Calculated properties

| crystal | space group | case | functional | remark | result |
|---|---|---|---|---|---|
| amorphous In-Ga-Zn oxide (In:Ga:Zn = 2:3:1) | - | In atom (with a share of the trapped electrons; neighbours O at 2.13, 2.20, 2.37 and 2.42 Å; nearest metal Zn at 2.82 Å; 5.24 Å from the defect) at interstitial H (charge -1; as a hydroxyl; nearest metals Ga at 2.5 Å, In at 2.7 Å, In at 2.8 Å, In at 3.0 Å and Ga at 3.0 Å) | HSE06 ΔSCF on r2SCAN geometries | not checked against measurements; a learned potential made the glass; it may ionize in a larger cell; metals trap two of the electrons, and in HSE06 such forms are almost never as stable as charge +1; without the cell's charged background, about 0.2 eV higher per unit of positive charge | core-electron binding energy shift ΔCEBE of In 3d from the In mean in the defect-free film -0.88 eV |
| one chlorine atom introduced into the amorphous Ta<sub>75</sub>Si<sub>25</sub> structure | - | in one cell, at the highest saddle of the easiest endless path, with nearby atoms Si 2.34, Ta 2.37, Ta 2.38, Ta 2.40, Ta 2.80 Å away, without zero-point energy | RPBE on rescaled r2SCAN geometries | not checked against measurements; the glass itself settled at a site, which makes this unsure; a most stable site has a host atom moved to another place, and a lower one may have been missed; for H in metallic glasses such barriers are mostly above the measured ones; a learned potential made the glass | activation energy for diffusion 2.42 eV |
| interstitial H in amorphous Sn-Zn oxide (Sn:Zn = 1:1) | - | mean over samples | HISS | a learned potential made the glass; the activation energy is too high, to judge by measurements on In-Ga-Zn oxides | E<sub>m</sub> (long-range, from the deepest site), q = +1 1.38 eV |
| Ga-Zn-O in the amorphous phase (Ga:Zn at. ratio 2:1) | - | O atom (bonded to 3 Ga; 3.17 Å from the defect) at an O vacancy (charge +2; the missing O was bonded to 2 Ga and 1 Zn; nearest metals Ga at 2.0 Å, Ga at 2.4 Å, Zn at 2.9 Å, Ga at 3.0 Å and Zn at 3.7 Å) | r²SCAN | such values missed their lab check; a learned potential made the glass; includes a lasting rearrangement of the glass | ¹⁷O NMR quadrupolar coupling parameter C_Q 5.05 MHz; asymmetry parameter of the nuclear quadrupole interaction 0.25 |
| a-InGaZnO (In:Ga:Zn = 3:1:2) | - | Ga atom (bonded to 4 O; to 5 O without the defect; 2.37 Å from the defect) at an O vacancy (charge +2; the missing O was bonded to 1 In, 2 Ga and 1 Zn; nearest metals Zn at 2.2 Å, Ga at 2.3 Å, Ga at 2.4 Å, In at 2.5 Å and Zn at 3.4 Å) | LAK on r2SCAN geometries | such values missed their lab check; a learned potential made the glass | ⁷¹Ga QCC (C_Q) -18.8 MHz |
| tetragonal (P42/nmc) HfO<sub>2</sub> co-doped with 3.12 at.% Ba and 6.25 at.% Ta (cation basis) | - | unstressed, disorder represented by a single Hf<sub>29</sub>Ta<sub>2</sub>BaO<sub>64</sub> quasirandom cell | r2SCAN+rVV10 | the tetragonal cell is distorted, and is tetragonal only on average | density 10.383 g/cc; effective polar phonon frequency 254 1/cm |
| monoclinic O<sub>2</sub>Zr | P2<sub>1</sub>/c | Ir-on-Zr substitution, charge +1, spin 1, about C1 symmetry, nucleus: O with 1 Ir at 1.98 Å and 3 Zr at 2.22 to 2.39 Å, 1.98 Å from the atom with the most spin | r2SCAN on HSE06 geometries | the ground state is unsure; in a test radical the isotropic part was over 25% off the all-electron value | ¹⁷O isotropic hyperfine coupling constant -11.4 MHz; ¹⁷O dipolar hyperfine coupling T (A∥ = a<sub>iso</sub> + 2T) 6.38 MHz |
| gas-phase abstraction reaction Al(CH<sub>3</sub>CH(CH<sub>3</sub>)O)(CH<sub>3</sub>)<sub>2</sub> + CF<sub>3</sub> → Al(CH<sub>3</sub>CH(CH<sub>2</sub>)O)(CH<sub>3</sub>)<sub>2</sub> + CHF<sub>3</sub> | - | - | PW6B95-D3(BJ)//ωB97X-D3(BJ) | - | ΔH of reaction at 298 K -10.3 kJ/mol |
| oxygen vacancy near the a-La<sub>2</sub>O<sub>3</sub>/a-SiO<sub>2</sub> interface | - | z = 1.5 Å into a-La<sub>2</sub>O<sub>3</sub> (z = 0 at interface 2), bonding neighbors: 4 La | HSE06 | one site in one model; a lower electronic state wasn't relaxed; a nearby site is lower; a lower state of another sort isn't counted; not converged with the cell's size; a lower structure may be missing; this method missed its lab check | spacing of the (q/q−1) and (q+1/q) charge transition levels, U_eff = ε(q/q−1) − ε(q+1/q), at q = +1 0.15 eV |
| gaseous Co(CO)(NO)(NMe3) | - | name: carbonyl(nitrosyl)(trimethylamine)cobalt | ωB97X-D3(BJ) | - | Hirshfeld atomic charge of Co 0.06 e; net Hirshfeld charge on coordinated CO -0.08 e; Hirshfeld fragment charge, NO -0.27 e; net Hirshfeld charge on the coordinated trimethylamine 0.28 e |
| unsupported (110) slab of rutile TiO<sub>2</sub> (space group P42/mnm) containing 6 cation layers | - | 1 Si (on Ti) per 38 Å² 2×1 cell, clean faces, dopants at the film centre | r2SCAN+rVV10 | not checked against measurements; the k-mesh can miss a band edge | IE (higher-E<sub>vac</sub> face) 7.61 eV; IP (surface with the lower vacuum level) 7.44 eV; electron affinity χ on the side with the higher vacuum level 5.44 eV; electron affinity of the surface with the lower vacuum level 5.27 eV; calculated E<sub>g</sub> (counting any surface states) 2.16 eV |
| O(2×2)/Ru(0001) surface with hcp-site O at 1/4 ML coverage | - | C atom (bonded to 2 H, N and C; one of 2 alike) of intact adsorbed SiH3(NEt2), at a coverage of 0.99/nm² | r2SCAN ΔSCF on r2SCAN+rVV10 geometries | its lab check passed, but had no case like this; at best metastable, as a reacted form is lower; the hole is probably overscreened in this small cell | BE(C 1s) relative to the Fermi edge with single-line experimental calibration 285.63 eV |
| polar orthorhombic (Pca21) Hf0.5Zr0.5O2 with Ba on 3.12% of the cation sites and compensating vacancies on 1.56% of the O sites | - | (001) film at +1% biaxial strain, one quasi-random Zr16Hf15BaO63 cell, uniform polarization reversal through the tetragonal structure | r2SCAN+rVV10 | the tetragonal structure is distorted | average anion displacement during polarization switching, measured against the cations 0.499 Å; anion effective charge Z<sub>eff</sub> averaged over its displacement -1.93 e |
| monoclinic HfO<sub>2</sub> | P2<sub>1</sub>/c | O–W defect pair (O<sub>i</sub>–W<sub>Hf</sub>), charge -1, spin 1/2, about C1 symmetry, nucleus: O with 3 Hf at 2.17 to 2.27 Å and 1 W at 2.25 Å, 2.25 Å from the atom with the most spin | HSE06 | - | ¹⁷O isotropic hyperfine coupling constant -1.53 MHz; ¹⁷O dipolar hyperfine coupling T (A∥ = a<sub>iso</sub> + 2T) -2.87 MHz; oxygen-17 quadrupole coupling constant (QCC) -2.18 MHz; nuclear quadrupole coupling asymmetry η 0.25; net spin within the atom's Voronoi cell 0.023 electrons; integrated p spin density inside the atomic PAW sphere 0.004 electrons |
| gas-phase dissociation BMe3(PMe3)⁺ → BMe2(PMe3)⁺ + CH3 | - | - | ωB97M-V//ωB97X-D3(BJ) | not checked against measurements | energy change on dissociation at 0 K 0.25 eV |
| surface reaction SiH<sub>2</sub>Cl<sub>2</sub>_ad → SiHCl<sub>2</sub>_ad + H_ad on Si-terminated Mo<sub>3</sub>Si(110) in the presence of 5.9 coadsorbed I per nm² | - | lateral cell area: 1.35 nm² | rev-vdW-DF2 | not checked against measurements; an adsorbed state may be short-lived | reaction energy for separately adsorbed reactants and products 0.88 eV |
| MoN | Pnma | Zn diffusing by the vacancy mechanism, on the Mo site, paired with a V_Mo, axes b < c < a | PBEsol on r2SCAN geometries | the same calculation in r2SCAN missed its lab check; the perfect host can distort, which makes this less sure; a structure wasn't relaxed in its final electronic state | Q at fixed vacancy concentration 3.09 eV |
| bare wurtzite ZnO(10-10) | - | reaction H2 → H* + H* (dissociative adsorption), lateral cell size 1.34 nm² | HSE06-D3(BJ)//r2SCAN+rVV10 | r2SCAN+rVV10 missed its lab check on barriers; a product with both H on O may be much lower | E<sub>a</sub> (reverse) 0.42 eV |
| bilayer of GaSe-type GaInS2 (S-In-Ga-S from the bottom) on HfSe2 sliding from AbC AccA to AbC BaaB stacking | - | stacking order: bottom → top, anions: uppercase, in-plane lattices: strained to match | LDA | not checked against measurements | theoretical interfacial shear strength for sliding out of AbC AccA stacking 420 MPa |
| interstitial hydrogen in amorphous indium silicon oxide (In:Si = 14:1) | - | 152-atom cell, configuration 4, Fermi energy at the conduction band edge, ½H<sub>2</sub> reference | HISS | a learned potential made the glass; not checked against measurements; includes a lasting rearrangement of the glass | formation energy of the charge -1 defect at its most stable site as an OH group with two electrons trapped alongside 0.25 eV |
| In-Ga-O in the amorphous phase (In:Ga at. ratio 1:2) | - | O atom (neighbours Ga at 1.82 Å (which has 4 O), Ga at 1.87 Å (4 O), In at 2.14 Å (5 O)), defect-free quenched configuration #7 | r2SCAN ΔSCF | not checked against measurements; a learned potential made the glass | core-electron binding energy shift ΔCEBE of O 1s from the O mean in the defect-free film -0.04 eV |
| the reaction SiH3SiH2SiH2* → SiH3SiH2* + SiH2* on Si-terminated HfSi(210) (axes b < c < a) | - | - | RPBE//rev-vdW-DF2 | not checked against measurements; an adsorbate has partly split | reaction energy for separately adsorbed reactants and products -0.26 eV |
| tetragonal P4mm PbTiO<sub>3</sub> (001) grown on a SrO-terminated SrRuO<sub>3</sub>(001) bottom electrode and capped with an Al(001) top electrode, in short circuit | - | 17 cation planes ending in TiO<sub>2</sub>, cubic perovskite SrRuO<sub>3</sub> and fcc Al electrodes coherently matched to the film, abrupt single-domain model, P pointing from the top interface toward the bottom after self-switching from the opposite polarity | r2SCAN+rVV10 | not checked against measurements; an electrode reconstructed | perpendicular strain ε<sub>⊥</sub> at the centre of the film, measured from bulk with the same in-plane lattice -0.8 % |
| gas-phase reaction MoOCl4 + Si(CH3)(OSiH3)3 → Mo(OSi(OSiH3)3)(CH3)Cl4 | - | second reactant: a molecular model of a methyl; surface modeled: a low-k organosilicate | transition-state theory with Eckart tunneling on r2SCAN-D4//ωB97X-D3(BJ) (ωB97X-V for some structures) | not checked against measurements; a lower saddle may exist | log10 k at 100 °C (high-pressure limit, k in cm³ molecule⁻¹ s⁻¹) -44.3; log10 k at 200 °C (high-pressure limit, k in cm³ molecule⁻¹ s⁻¹) -38.4; log10 k at 300 °C (high-pressure limit, k in cm³ molecule⁻¹ s⁻¹) -34.5; log10 k at 400 °C (high-pressure limit, k in cm³ molecule⁻¹ s⁻¹) -31.8 |
| low-cristobalite SiO<sub>2</sub>(101) (single-silanol coverage: 4.9 nm⁻²) | - | band of the O-H stretch of weakly hydrogen-bonded OH bonded to Si (the lower in wavenumber of 2 such; one mode per cell) at the reacting site before the step In-O-H* + HfCl4 → In-O-HfCl3* + HCl (earlier: InMe3 binds at O-H and loses Me as CH4, then H2O replaces the grafted group's Me with OH, releasing CH4 (twice)), A<sub>cell</sub> = 1.6 nm² | GGA-PBEsol | not checked against measurements | IR band intensity per simulation cell (electric field along the surface normal) 13 km/mol |
| a-InGaZnO (In:Ga:Zn = 1:3:2) | - | O atom (bonded to 2 Ga and 2 Zn at 1.92 to 2.14 Å), defect-free quenched configuration #8 | HSE06 on r2SCAN geometries | such values missed their lab check; a learned potential made the glass | ¹⁷O NMR quadrupolar coupling parameter C_Q 2.55 MHz |
| polar orthorhombic (Pca21) HfO2 with Sr on 3.12% of the cation sites and Nb on 6.25% of the cation sites | - | stress-free, one quasi-random Hf29Nb2SrO64 cell, lowest unconstrained path found for polarization reversal in 32 formula units | HSE06 on r2SCAN+rVV10 geometries | - | calculated E<sub>g</sub> (at the transition state) 4.62 eV |
| reaction in which HF cleaves the W–N bond of WO<sub>2</sub>(OH)-NHWO<sub>2</sub>OH, a model fragment of an oxidised tungsten nitride surface, in an aqueous medium | - | 3 extra explicit H2O, [etchant] = 1 M, incoming ligand coordinates to the metal first | PBE0-D3(BJ)/SMD//B3LYP-D4 | this method missed its lab check; in ωB97M-V/SMD it lies below a neighboring minimum, so is no barrier from that side; includes the metal's uptake of water; the metal may hold too few waters; forms with a further bridge, which can be much lower, were left out | free energy of the second transition state (W–N bond breaking and hydrogen transfer) with respect to the isolated reactants at 25 °C -9.5 kJ/mol |
| ferroelectric LiO<sub>3</sub>Ta | - | Pd-on-Li substitution | r2SCAN with HSE06 band edges | a charge may not be stable | zero-phonon line for electron capture in charge state +2 2.96 eV; relaxation energy E<sub>rel</sub> (electron capture, initial charge +2) 1.22 eV; avg. phonon energy (e⁻ capture at q = +2) 65 meV; lower-bound Huang-Rhys factor for capture of an electron by the defect with charge +2 18.7; classical electron capture barrier for charge state +2 0.62 eV; emission FWHM at 300 K for electron capture in charge state +2 0.72 eV |
| gaseous Ni(CO)2(NCMe) | - | name: (acetonitrile)dicarbonylnickel | G0W0@ωB97X-D3(BJ)//ωB97X-D3(BJ) | not checked against measurements | binding energy of occupied level 1, counted from the highest, with levels of like energy grouped 8.2 eV; binding energy of occupied level 2, counted from the highest, with levels of like energy grouped 8.2 eV; binding energy of occupied level 3, counted from the highest, with levels of like energy grouped 8.6 eV; binding energy of occupied level 4, counted from the highest, with levels of like energy grouped 8.7 eV; binding energy of occupied level 5, counted from the highest, with levels of like energy grouped 12.4 eV; binding energy of occupied level 6, counted from the highest, with levels of like energy grouped 12.6 eV |
| NH<sub>2</sub>/NH-terminated β-Si<sub>3</sub>N<sub>4</sub>(0001) with 6.0 NH<sub>2</sub> nm⁻² and 6.0 NH nm⁻² | - | N atom (in Cl3H5HfN3Ti; bonded to 2 H and Hf; donating an H bond to N) of the adsorbed product of the step Hf-N-H* + TiCl4 → Hf-N-TiCl3* + HCl (earlier: HfCl4 binds at N-H and loses Cl as HCl, then NH3 replaces the grafted group's Cl with NH2, releasing HCl (three times)), at a coverage of 0.67/nm² | PBEsol ΔSCF on r2SCAN+rVV10 geometries | not checked against measurements; the product may have lower forms | N 1s XPS peak shift in binding energy, referenced to N with 3 bonded H neighbours in NH<sub>3</sub> vapour -4.45 eV |
| reaction TiCpCl3* → TiCl3* + (Cp)* on Al-terminated γ-TiAl(110) precovered with 6.6 H per nm² | - | lateral cell area: 1.37 nm² | harmonic transition-state theory on RPBE//rev-vdW-DF2 | counts from the reactant's rearranged layer; the top may be too high, as its layer is in a higher form than the reactant's; DFT didn't follow the whole path; may be too fast, as any rise to the separated fragments isn't counted | log10 of the probability of reaction per impinging gas molecule at 300 °C, provided the layer does not block it -10.9 |